Relaxed structures from a DFT study of Ti(N(CH3)2)3 adsorbed on Si/Ti-terminated Ti5Si3(0001)

They can include metastable forms and reference structures, such as a clean host or a free molecule. Learned potentials proposed many of the starting structures, and made any amorphous part.

A slab (C6H18N3Si36Ti55, net moment 3.5 μB), relaxed in rev-vdW-DF2 with the first 48 atoms held:
118
Lattice="12.894 0 0 -6.447 11.1665 0 0 0 25" pbc="T T F"
Si 6.447 0.807 6
Si 2.525 1.458 6
Si 10.369 1.458 6
Ti 0 1.858 6
Ti 4.838 2.793 6
Ti 8.056 2.793 6
Si 0 4.529 6
Si 3.922 5.18 6
Si 8.972 5.18 6
Ti 6.447 5.58 6
Ti -1.609 6.515 6
Ti 1.609 6.515 6
Si 6.447 8.251 6
Si -2.525 8.902 6
Si 2.525 8.902 6
Ti 0 9.303 6
Ti -4.838 10.237 6
Ti 4.838 10.237 6
Ti 4.298 0 7.276
Ti 8.596 0 7.276
Ti -2.149 3.722 7.276
Ti 2.149 3.722 7.276
Ti -4.298 7.444 7.276
Ti 4.298 7.444 7.276
Ti 1.609 0.929 8.552
Ti 11.285 0.929 8.552
Ti 6.447 1.864 8.552
Si 3.922 2.264 8.552
Si 8.972 2.264 8.552
Si 0 2.915 8.552
Ti 4.838 4.651 8.552
Ti 8.056 4.651 8.552
Ti 0 5.586 8.552
Si -2.525 5.987 8.552
Si 2.525 5.987 8.552
Si 6.447 6.637 8.552
Ti -1.609 8.373 8.552
Ti 1.609 8.373 8.552
Ti 6.447 9.308 8.552
Si -3.922 9.709 8.552
Si 3.922 9.709 8.552
Si 0 10.36 8.552
Ti 4.298 0 9.829
Ti 8.596 0 9.829
Ti -2.149 3.722 9.829
Ti 2.149 3.722 9.829
Ti -4.298 7.444 9.829
Ti 4.298 7.444 9.829
Ti 6.457 5.526 11.046
Ti -1.558 6.55 11.002
Si 6.453 0.771 11.092
Si 2.553 1.478 11.084
Si 10.345 1.466 11.078
Ti 0.002 1.842 11.074
Ti 4.86 2.8 11.074
Ti 8.032 2.801 11.088
Si 0.007 4.503 11.093
Si 3.897 5.191 11.08
Ti 1.6 6.526 11.073
Si 2.557 8.919 11.088
Ti 0.011 9.269 11.084
Ti -4.881 10.261 11.055
Ti 4.865 10.258 11.085
Si 9.022 5.191 11.187
Si 6.429 8.214 11.153
Si -2.551 8.938 11.158
Ti 8.575 7.473 12.416
Ti 4.324 0.034 12.533
Ti 2.15 3.728 12.54
Ti 10.771 3.653 12.518
Ti 4.268 7.44 12.537
Ti 8.614 -0.001 12.55
Ti 1.556 0.921 13.422
Ti 4.869 4.605 13.42
Ti -0.015 5.664 13.446
Si -2.55 5.974 13.354
Ti 11.318 0.933 13.455
Ti 6.439 1.894 13.458
Si 6.456 6.578 13.506
Ti 1.639 8.385 13.478
Si -3.922 9.732 13.524
Si 3.93 2.274 13.691
Si 8.943 2.276 13.702
Si 0.014 2.916 13.697
Si 2.502 5.993 13.689
Ti -1.657 8.351 13.688
Si 3.983 9.726 13.69
Si 0.001 10.337 13.663
Ti 8.126 4.699 13.778
Ti 6.506 9.199 13.769
H -0.252 7.457 14.796
Ti -4.229 7.411 15.095
N -2.212 7.976 15.747
H -2.404 4.808 15.844
N 8.432 5.359 15.809
C -0.963 7.267 15.788
N 7.006 8.677 15.818
H -1.041 6.173 15.886
H 5.476 7.191 15.973
H -4.797 10.491 16.128
H 6.333 5.344 16.197
H -2.977 9.833 16.44
C 9.616 4.811 16.505
C 5.893 8.023 16.55
H -0.273 7.661 16.551
H -1.23 9.67 16.625
C -5.558 9.876 16.625
C 7.272 5.029 16.666
H 5.076 8.747 16.722
C -2.185 9.121 16.691
H 9.437 3.76 16.797
H 7.22 3.938 16.835
H 6.437 10.505 16.764
H -3.05 5.384 17.427
H 6.229 7.654 17.538
H -5.194 9.593 17.633
H 7.355 5.516 17.658
H -2.325 8.772 17.73

A slab (C6H18N3Si36Ti55, net moment 2.2 μB), relaxed in rev-vdW-DF2 with the first 48 atoms held:
118
Lattice="12.894 0 0 -6.447 11.1665 0 0 0 25" pbc="T T F"
Si 6.447 0.807 6
Si 2.525 1.458 6
Si 10.369 1.458 6
Ti 0 1.858 6
Ti 4.838 2.793 6
Ti 8.056 2.793 6
Si 0 4.529 6
Si 3.922 5.18 6
Si 8.972 5.18 6
Ti 6.447 5.58 6
Ti -1.609 6.515 6
Ti 1.609 6.515 6
Si 6.447 8.251 6
Si -2.525 8.902 6
Si 2.525 8.902 6
Ti 0 9.303 6
Ti -4.838 10.237 6
Ti 4.838 10.237 6
Ti 4.298 0 7.276
Ti 8.596 0 7.276
Ti -2.149 3.722 7.276
Ti 2.149 3.722 7.276
Ti -4.298 7.444 7.276
Ti 4.298 7.444 7.276
Ti 1.609 0.929 8.552
Ti 11.285 0.929 8.552
Ti 6.447 1.864 8.552
Si 3.922 2.264 8.552
Si 8.972 2.264 8.552
Si 0 2.915 8.552
Ti 4.838 4.651 8.552
Ti 8.056 4.651 8.552
Ti 0 5.586 8.552
Si -2.525 5.987 8.552
Si 2.525 5.987 8.552
Si 6.447 6.637 8.552
Ti -1.609 8.373 8.552
Ti 1.609 8.373 8.552
Ti 6.447 9.308 8.552
Si -3.922 9.709 8.552
Si 3.922 9.709 8.552
Si 0 10.36 8.552
Ti 4.298 0 9.829
Ti 8.596 0 9.829
Ti -2.149 3.722 9.829
Ti 2.149 3.722 9.829
Ti -4.298 7.444 9.829
Ti 4.298 7.444 9.829
Ti -0.005 1.804 11.04
Ti 8.011 2.825 11.039
Ti -1.559 6.538 11.039
Si 6.443 0.778 11.079
Si 2.552 1.468 11.078
Ti 4.85 2.804 11.073
Si 3.894 5.199 11.088
Ti 6.441 5.549 11.087
Ti 1.585 6.537 11.087
Si 6.444 8.218 11.088
Si -2.548 8.92 11.079
Si 2.556 8.917 11.089
Ti 0.003 9.287 11.073
Ti -4.853 10.243 11.073
Ti 4.868 10.248 11.088
Si 10.325 1.469 11.166
Si 0.013 4.486 11.166
Si 9.003 5.213 11.166
Ti -2.149 3.722 12.438
Ti 4.298 0.001 12.535
Ti 2.185 3.723 12.528
Ti 4.299 7.445 12.549
Ti 8.577 7.475 12.528
Ti 2.133 11.135 12.529
Ti 1.576 0.878 13.415
Ti 6.42 1.918 13.414
Ti -1.548 8.37 13.415
Si 8.928 2.293 13.486
Si -0.002 2.866 13.486
Ti 4.845 4.633 13.46
Si -2.479 6.011 13.484
Ti 1.59 8.377 13.461
Ti 6.46 9.321 13.461
Si 3.931 2.265 13.69
Si 2.491 6.006 13.683
Si 6.448 6.598 13.684
Si -3.928 9.717 13.69
Si 3.958 9.731 13.685
Si -0.004 10.351 13.689
Ti 11.204 1 13.767
Ti 8.157 4.686 13.768
Ti -0.019 5.484 13.765
Ti -2.147 3.725 15.149
N 10.988 1.652 15.819
N 8.829 4.552 15.819
N -0.473 4.974 15.818
H 8.943 1.033 15.934
H 1.087 3.512 15.931
H -3.577 6.633 15.93
H 0.204 1.715 16.158
H 7.826 2.695 16.16
H -1.58 6.771 16.156
C 9.862 0.994 16.528
C 0.662 4.328 16.525
C 8.823 5.857 16.525
C -0.707 1.334 16.63
C 7.953 3.675 16.631
C -0.794 6.172 16.627
H 12.293 0.238 16.741
H 6.952 4.132 16.742
H 1.468 5.065 16.695
H 7.784 6.188 16.698
H 0.102 6.811 16.736
H 3.65 11.095 16.701
H 9.685 1.464 17.515
H 0.346 3.941 17.513
H 9.319 5.778 17.512
H -0.788 1.764 17.648
H 8.366 3.531 17.649
H -1.124 5.889 17.647

A slab (C6H18N3Si36Ti55, net moment 1.9 μB), relaxed in rev-vdW-DF2 with the first 48 atoms held:
118
Lattice="12.894 0 0 -6.447 11.1665 0 0 0 25" pbc="T T F"
Si 6.447 0.807 6
Si 2.525 1.458 6
Si 10.369 1.458 6
Ti 0 1.858 6
Ti 4.838 2.793 6
Ti 8.056 2.793 6
Si 0 4.529 6
Si 3.922 5.18 6
Si 8.972 5.18 6
Ti 6.447 5.58 6
Ti -1.609 6.515 6
Ti 1.609 6.515 6
Si 6.447 8.251 6
Si -2.525 8.902 6
Si 2.525 8.902 6
Ti 0 9.303 6
Ti -4.838 10.237 6
Ti 4.838 10.237 6
Ti 4.298 0 7.276
Ti 8.596 0 7.276
Ti -2.149 3.722 7.276
Ti 2.149 3.722 7.276
Ti -4.298 7.444 7.276
Ti 4.298 7.444 7.276
Ti 1.609 0.929 8.552
Ti 11.285 0.929 8.552
Ti 6.447 1.864 8.552
Si 3.922 2.264 8.552
Si 8.972 2.264 8.552
Si 0 2.915 8.552
Ti 4.838 4.651 8.552
Ti 8.056 4.651 8.552
Ti 0 5.586 8.552
Si -2.525 5.987 8.552
Si 2.525 5.987 8.552
Si 6.447 6.637 8.552
Ti -1.609 8.373 8.552
Ti 1.609 8.373 8.552
Ti 6.447 9.308 8.552
Si -3.922 9.709 8.552
Si 3.922 9.709 8.552
Si 0 10.36 8.552
Ti 4.298 0 9.829
Ti 8.596 0 9.829
Ti -2.149 3.722 9.829
Ti 2.149 3.722 9.829
Ti -4.298 7.444 9.829
Ti 4.298 7.444 9.829
Ti 6.443 5.514 10.995
Si 6.444 0.758 11.1
Si 2.546 1.468 11.085
Si 10.339 1.478 11.09
Ti -0.002 1.834 11.072
Ti 4.852 2.792 11.072
Ti 8.018 2.794 11.076
Si 0.002 4.494 11.09
Si 3.889 5.185 11.091
Si 9.001 5.182 11.146
Ti -1.581 6.529 11.085
Ti 1.585 6.529 11.083
Si -2.543 8.927 11.101
Si 2.545 8.921 11.07
Ti 0.002 9.262 11.069
Ti -4.876 10.243 11.081
Ti 4.864 10.257 11.087
Si 6.438 8.196 11.196
Ti -4.243 7.446 12.448
Ti 4.282 0.002 12.544
Ti -2.138 3.716 12.543
Ti 2.157 3.717 12.544
Ti 4.211 7.457 12.513
Ti 2.169 11.159 12.535
Si 6.434 6.651 13.335
Ti 1.563 0.907 13.433
Ti 11.317 0.915 13.448
Ti 6.451 1.844 13.466
Ti 4.886 4.625 13.45
Ti 0.005 5.595 13.451
Ti 1.613 8.361 13.451
Si 8.962 2.272 13.648
Si -2.492 5.992 13.635
Ti -1.61 8.383 13.558
Si -3.965 9.705 13.619
Si 0.016 10.34 13.626
Si 3.943 2.271 13.681
Si 0.006 2.889 13.681
Ti 8.047 4.679 13.661
Si 2.5 5.978 13.703
Si 3.948 9.729 13.703
Ti 6.441 9.221 13.762
H 6.536 3.869 14.712
Ti 8.338 7.314 15.212
H -1.938 9.376 15.496
H -1.164 7.701 15.6
C 6.714 4.53 15.742
N 7.947 5.265 15.748
H 5.173 7.162 15.819
N 6.741 8.609 15.811
H 5.802 5.144 15.856
C -1.852 8.442 16.121
H -4.868 10.239 16.314
N -3.13 7.876 16.421
H 9.027 3.557 16.467
H 6.702 3.703 16.47
H 9.922 5.092 16.5
C 5.615 7.921 16.477
C 8.936 4.639 16.663
H 4.813 8.642 16.721
C 7.112 9.752 16.678
H 6.298 10.501 16.7
H -1.286 8.764 17.012
H 5.941 7.448 17.427
H 8.635 4.788 17.715
H 7.279 9.413 17.719
C -3.379 7.675 17.841
H 8.504 7.262 18.005
H -2.658 6.965 18.29
H -3.317 8.626 18.404

A slab (C6H18N3Si36Ti55, net moment 1.3 μB), relaxed in rev-vdW-DF2 with the first 48 atoms held:
118
Lattice="12.894 0 0 -6.447 11.1665 0 0 0 25" pbc="T T F"
Si 6.447 0.807 6
Si 2.525 1.458 6
Si 10.369 1.458 6
Ti 0 1.858 6
Ti 4.838 2.793 6
Ti 8.056 2.793 6
Si 0 4.529 6
Si 3.922 5.18 6
Si 8.972 5.18 6
Ti 6.447 5.58 6
Ti -1.609 6.515 6
Ti 1.609 6.515 6
Si 6.447 8.251 6
Si -2.525 8.902 6
Si 2.525 8.902 6
Ti 0 9.303 6
Ti -4.838 10.237 6
Ti 4.838 10.237 6
Ti 4.298 0 7.276
Ti 8.596 0 7.276
Ti -2.149 3.722 7.276
Ti 2.149 3.722 7.276
Ti -4.298 7.444 7.276
Ti 4.298 7.444 7.276
Ti 1.609 0.929 8.552
Ti 11.285 0.929 8.552
Ti 6.447 1.864 8.552
Si 3.922 2.264 8.552
Si 8.972 2.264 8.552
Si 0 2.915 8.552
Ti 4.838 4.651 8.552
Ti 8.056 4.651 8.552
Ti 0 5.586 8.552
Si -2.525 5.987 8.552
Si 2.525 5.987 8.552
Si 6.447 6.637 8.552
Ti -1.609 8.373 8.552
Ti 1.609 8.373 8.552
Ti 6.447 9.308 8.552
Si -3.922 9.709 8.552
Si 3.922 9.709 8.552
Si 0 10.36 8.552
Ti 4.298 0 9.829
Ti 8.596 0 9.829
Ti -2.149 3.722 9.829
Ti 2.149 3.722 9.829
Ti -4.298 7.444 9.829
Ti 4.298 7.444 9.829
Ti -0.003 1.796 11.027
Si 6.45 0.777 11.085
Si 10.334 1.467 11.076
Ti 4.867 2.811 11.071
Ti 8.034 2.81 11.085
Si 3.898 5.204 11.109
Si 8.999 5.202 11.079
Ti 6.449 5.542 11.07
Ti -1.578 6.536 11.088
Ti 1.572 6.523 11.076
Si 6.447 8.203 11.103
Si -2.55 8.922 11.083
Si 2.546 8.913 11.082
Ti 0 9.284 11.07
Ti -4.87 10.24 11.083
Ti 4.852 10.238 11.072
Si 2.554 1.463 11.154
Si -0.007 4.475 11.183
Ti 2.176 3.721 12.464
Ti 10.684 3.728 12.522
Ti 4.283 7.447 12.536
Ti -4.267 7.455 12.535
Ti -2.138 11.16 12.539
Ti 2.154 11.165 12.538
Ti 11.302 0.876 13.415
Ti 6.459 1.873 13.444
Si -0.014 2.864 13.441
Ti 1.562 8.351 13.428
Ti 8.064 4.649 13.455
Ti -1.59 8.372 13.452
Ti 6.444 9.338 13.451
Si 3.974 2.301 13.594
Ti 4.852 4.689 13.559
Si 2.489 5.983 13.602
Si 6.475 6.64 13.612
Ti 1.664 0.973 13.731
Si 8.944 2.267 13.698
Si -2.491 6.008 13.689
Si -3.947 9.728 13.68
Si 3.935 9.707 13.684
Si 0.007 10.334 13.678
Ti 0.002 5.479 13.758
Ti 1.937 3.618 15.263
H 4.553 5.711 15.463
H 5.324 4.034 15.593
N 1.773 1.546 15.815
N 0.344 4.941 15.824
H -1.255 3.524 15.898
H 3.874 1.258 16.093
H -0.347 1.517 16.078
C 4.642 4.788 16.106
H 1.669 6.553 16.285
N 3.367 4.236 16.432
C -0.814 4.32 16.51
C 2.923 0.979 16.562
C 0.564 1.156 16.573
C 0.733 6.111 16.648
H -0.058 6.885 16.618
H -3.586 11.042 16.582
H 0.497 0.055 16.658
H -1.6 5.075 16.69
H 5.221 5.127 16.982
H -0.516 3.906 17.495
H 2.919 1.334 17.61
H 0.59 1.567 17.603
H 0.864 5.814 17.706
C 3.122 4.076 17.858
H 2.123 3.636 18.034
H 3.863 3.405 18.331
H 3.15 5.047 18.387
